SiH2I2 adsorbed on Si-terminated tetragonal WSi2(112) precovered with 18.5 W per nm², 1.24 nm² cell by RPBE//rev-vdW-DF2 (remark: the same calculation in rev-vdW-DF2 missed its lab check on clean surfaces; an adsorbed state may be short-lived; it may split as it lands; the layer is metastable) → ΔE_ads (negative for stable adsorption) -1.18 eV
TiI4 on γ-TiAl(110), Al-terminated, precovered with H (8.8 nm⁻²), slab cell with a surface area of 1.37 nm² by RPBE//rev-vdW-DF2 (remark: the same calculation in rev-vdW-DF2 missed its lab check on clean surfaces) → ΔE_ads (negative for stable adsorption) -1.54 eV
SiCl4 adsorbate on RuSi(110) in the CsCl structure, terminated by both Ru and Si, carrying 12.3 preadsorbed F per nm², slab cell with a surface area of 0.97 nm² by RPBE//rev-vdW-DF2 (remark: the same calculation in rev-vdW-DF2 missed its lab check on clean surfaces; the surface itself rearranges; the layer rearranges into a lower form than its reference; an adsorbed state may be short-lived; the layer has a lower arrangement that the search missed; may include a further rebuilding of the surface) → ΔE_ads (negative for stable adsorption) 0.20 eV, adsorption energy difference from the bare surface (positive if weaker) -0.20 eV
SiH2I2 adsorbed on Si-terminated NbSi2(10-12) precovered with 6.5 Br per nm², 1.53 nm² cell by optB88-vdW//rev-vdW-DF2 (remark: the same calculation in rev-vdW-DF2 missed its lab check on clean surfaces; the surface itself rearranges) → ΔE_ads (negative for stable adsorption) -0.60 eV
Ti(NMe2)4 adsorbed on bare θ-TaN(0001), ending in Ta, coverage 1.12 per nm², intact by vdW-DF2 (remark: the same calculation in r2SCAN+rVV10 missed its lab check; the surface is metastable, as it has a lower form; at best metastable, as a reacted form is lower in r2SCAN+rVV10) → binding energy to the surface (negative if bound) -1.91 eV
Ni(acac)2 adsorbed on Ni/Si-terminated NiSi(111) precovered with 7.8 Ni per nm², 1.54 nm² cell, acac: acetylacetonate by optB88-vdW//rev-vdW-DF2 (remark: the same calculation in rev-vdW-DF2 missed its lab check on clean surfaces) → ΔE_ads (negative for stable adsorption) -2.99 eV, adsorption energy difference from the bare surface (positive if weaker) -0.33 eV
N2H4 on iridium(111) with a Me-amd precoverage of 2.5 per nm², 1.61 nm² cell, Me-amd: N,N'-dimethylacetamidinate by optB88-vdW//rev-vdW-DF2 (remark: the same calculation in rev-vdW-DF2 missed its lab check on clean surfaces) → ΔE_ads (negative for stable adsorption) -1.31 eV
CH3 coadsorbed with a pre-existing CH3CH(CH3)O adlayer (4.4 per nm²) on Si-terminated C54-TiSi2(111), slab cell with a surface area of 1.36 nm² by r2SCAN+rVV10//rev-vdW-DF2 (remark: the same calculation in rev-vdW-DF2 missed its lab check on clean surfaces; the surface itself rearranges; the layer rearranges into a higher form than its reference, and a lower one may exist; an adsorbed state may be short-lived; the layer has a lower arrangement that the search missed; the search may have missed a lower arrangement of the layer) → ΔE_ads (negative for stable adsorption) -1.75 eV, adsorption energy difference from the bare surface (positive if weaker) 0.33 eV
Si2H6 adsorbed on silicon-terminated RhSi(011) with the MnP structure (lattice axes b < a < c) and a precoverage of 8.8 Cl per nm², slab cell with a surface area of 1.58 nm² by RPBE//rev-vdW-DF2 (remark: the same calculation in rev-vdW-DF2 missed its lab check on clean surfaces; an adsorbed state may be short-lived) → ΔE_ads (negative for stable adsorption) 0.29 eV
octafluorocyclobutane adsorbed on chlorinated rutile TiO2(110), with 2.6 terminal Cl and 2.6 bridging Cl per nm², not dissociated, surface concentration 0.87E14 cm-2 by ωB97M-V//r2SCAN+rVV10 (remark: not checked against measurements; depends on the slab's thickness) → binding energy to the surface (negative if bound) -0.72 eV
Al(C2H5)3 adsorbed on Al-terminated RuAl(100) precovered with 1.9 dmbd per nm², 1.61 nm² cell, dmbd: 2,3-dimethylbutadiene by r2SCAN+rVV10//rev-vdW-DF2 (remark: the same calculation in rev-vdW-DF2 missed its lab check on clean surfaces) → ΔE_ads (negative for stable adsorption) -1.20 eV
N2H4 adsorbed on Si(111), with one Cl on each top Si atom, coverage 0.87 per nm², intact by r2SCAN+rVV10 (remark: not checked against measurements) → binding energy to the surface (negative if bound) -0.22 eV
(CH3)2NNH2* on CH2CHCH2-precovered Mo(110), 2.7 CH2CHCH2 nm⁻², slab cell with a surface area of 1.12 nm² by optB88-vdW//rev-vdW-DF2 (remark: the same calculation in rev-vdW-DF2 missed its lab check on clean surfaces) → ΔE_ads (negative for stable adsorption) -1.09 eV, adsorption energy difference from the bare surface (positive if weaker) 0.72 eV
CF2 adsorbed on bare rutile GeO2(110), coverage 0.93 per nm², intact by rev-vdW-DF2//r2SCAN+rVV10 (remark: not checked against measurements; depends on the slab's thickness) → binding energy to the surface (negative if bound) -2.02 eV
CoCl2 on Si-terminated CoSi2(111) with 5.4 preadsorbed CH3 per nm², slab cell with a surface area of 1.12 nm² by optB88-vdW//rev-vdW-DF2 (remark: the same calculation in rev-vdW-DF2 missed its lab check on clean surfaces; the surface itself rearranges; the layer rearranges into a lower form than its reference) → ΔE_ads (negative for stable adsorption) -3.88 eV, adsorption energy difference from the bare surface (positive if weaker) -0.51 eV
cyclo-C(CH2)CHCHCHCH_ads at the Hf/N-terminated HfN(100) surface by optB88-vdW//rev-vdW-DF2 (remark: the same calculation in rev-vdW-DF2 missed its lab check) → ΔE_ads (negative for stable adsorption) -3.44 eV, formation energy ΔE_f with respect to gaseous CH4 and H2 4.33 eV